Task: estimate the DFT (r2SCAN) result for Y₃Mg₃Ir₂Al (space group P6̄2m).
Answer: average net Bader charge per Y atom 1.60 e, average net Bader charge per Mg atom 1.42 e, average net Bader charge per Ir atom -3.03 e and average net Bader charge per Al atom -2.99 e

Task: estimate the DFT (r2SCAN) result for Fe₆NiPt₁₂ (space group R3̄).
Answer: average net Bader charge per Fe atom 0.87 e, average net Bader charge per Ni atom 0.48 e and average net Bader charge per Pt atom -0.47 e